Formula, Space group, Case, Method, Remark, Result
zirconium beryllium silicide (ZrBeSi), P6_3/mmc, -2% biaxial strain in the (11-20) plane, DFT-LDA, doubtful, energy relative to the unstrained cell 12.65 meV/atom
Mg2CdZnSe4, P4/mmm, -2.25% biaxial strain in the (110) plane, DFT (PBEsol), -, "energy relative to the unstrained cell 8.907 meV/atom; mean in-plane stress, positive in tension -3.226 GPa"
calcium magnesium antimonide (CaMg2Sb2), P-3m1, +0.5% uniaxial strain along [11-20], DFT (PBE), -, "energy relative to the unstrained cell 0.143 meV/atom; uniaxial stress, positive in tension 0.324 GPa"
hafnium zirconium niobium oxide (HfZrNb2O8), Pmm2, +0.5% biaxial strain in the (001) plane, DFT (PBEsol), -, "energy relative to the unstrained cell 0.886 meV/atom; mean in-plane stress, positive in tension 2.908 GPa"
SnSiO4, C222_1, +2% biaxial strain in the (001) plane, MACE-MPA-0 (machine-learned potential), -, "energy relative to the unstrained cell 1.648 meV/atom; mean in-plane stress, positive in tension 0.730 GPa"
MoSeTe, P-3m1, -1.2% biaxial strain in the (0001) plane, PBE+D3(BJ), -, "energy relative to the unstrained cell 3.947 meV/atom; mean in-plane stress, positive in tension -2.342 GPa"
tantalum molybdenum vanadium carbide (Ta2MoVC4), R-3m, +0.5% biaxial strain in the (0001) plane, PET-OMAD-S (machine-learned potential), -, "energy relative to the unstrained cell 0.768 meV/atom; mean in-plane stress, positive in tension 2.419 GPa"
In2GaPAs2, Imm2, +0.5% biaxial strain in the (100) plane, DFT (PBE), -, "energy relative to the unstrained cell 0.468 meV/atom; mean in-plane stress, positive in tension 0.588 GPa"
Ti-W compound TiW4, Fmmm, -0.8% biaxial strain in the (001) plane, PET-OMat-S (machine-learned potential), -, "energy relative to the unstrained cell 2.628 meV/atom; mean in-plane stress, positive in tension -3.337 GPa"
Ti2Se3S, -, "sheet, +1.5% biaxial strain in its plane", DFT (PBE), -, "energy relative to the unstrained cell 4.595 meV/atom; mean in-plane stress, positive in tension 1.433 N/m"
Sb2S3, R-3m, +1.5% biaxial strain in the (0001) plane, r²SCAN+D4, -, "energy relative to the unstrained cell 3.770 meV/atom; mean in-plane stress, positive in tension 1.647 GPa"
TaSi5C6, P3m1, "+3% biaxial strain in the (0001) plane, other dimensions held", PET-OMat-S (machine-learned potential), -, "energy relative to the unstrained cell 30.25 meV/atom; mean in-plane stress, positive in tension 13.47 GPa"
cadmium mercury beryllium telluride (CdHgBeTe3), P3m1, +1.5% uniaxial strain along [1-100], MACE-MPA-0 (machine-learned potential), -, "energy relative to the unstrained cell 0.836 meV/atom; uniaxial stress, positive in tension 0.555 GPa"
cubic perovskite AgTaO3, -, -1% biaxial strain in the (001) plane, DFT (PBEsol), -, "energy relative to the unstrained cell 4.370 meV/atom; mean in-plane stress, positive in tension -5.430 GPa"
copper tungsten oxide (CuWO4), P-1, -0.5% uniaxial strain along [010], MACE-MPA-0 (machine-learned potential), -, "energy relative to the unstrained cell 0.124 meV/atom; uniaxial stress, positive in tension -0.671 GPa"
titanium tantalum oxide (TiTaO4), Pmn2_1, +2% biaxial strain in the (100) plane, PET-OMat-S (machine-learned potential), -, "energy relative to the unstrained cell 9.738 meV/atom; mean in-plane stress, positive in tension 6.554 GPa"